Calculated properties

[r²SCAN] Au2AlRhO4 (P-3m1): density = 10.24 g/cm³, energy above competing phases = 61 meV/atom, cohesive energy = 4.73 eV/atom
[r²SCAN] SnCdCuRb₄Sb (Pmma): net magnetic moment = 0.00 μB per atom